DFT results

| Compound | Symmetry | Case | Theory | Remark | Result |
|---|---|---|---|---|---|
| ZrPtSe4 | P2/c, No. 13 | ε_biax = +1% in the (100) plane | PET-MAD-S 1.6+D3(BJ) (machine-learned potential) | without LO-TO splitting | highest zone-center phonon 242 cm⁻¹ |
| Li3Fe3TeO8 | R-3m, No. 166 | - | r2SCAN+rVV10 | - | magnetic moment 0.87 μB per atom |
| InBO3 | Pmmn, No. 59 | - | GGA-PBE | - | calculated smallest direct gap 1.808 eV |
| InAl5N6 | P3m1 | +3.6% shear strain between [0001] and [11-20] | GGA-PBEsol | - | calculated smallest direct gap 1.419 eV |